Interstitial C next to interstitial N in 4H-SiC in P63mc (4H polytype, charge 0, spin 1/2, about C1 symmetry, nucleus: C with 1 N at 1.43 Å, 1 C at 1.50 Å and 2 Si at 1.84 to 1.85 Å, 1.5 Å from the atom with the most spin) was studied in hybrid DFT (HSE06) (remark: this charge is never the stable one), where its ¹³C Fermi contact term a equals -18.2 MHz, its dipolar part of the ¹³C hyperfine interaction, (A∥ − A$_{iso}$)/2 equals 5.48 MHz, its N↑ − N↓ in the atom's Voronoi cell equals 0.045 electrons, its atomic s spin population ρ$_s$ (PAW sphere) equals -0.002 electrons and its p contribution to the site's PAW-sphere spin magnetisation equals 0.012 electrons.
O$_{\mathrm{C}}$ in diamond (carbon) (charge -1, spin 1/2, about Cs symmetry, nucleus: C with 3 C at 1.47 to 1.49 Å, with the most spin) was studied in PBEsol on HSE06 geometries, where its ¹³C Fermi contact term a equals 107 MHz, its dipolar part of the ¹³C hyperfine interaction, (A∥ − A$_{iso}$)/2 equals 46.3 MHz and its N↑ − N↓ in the atom's Voronoi cell equals 0.388 electrons.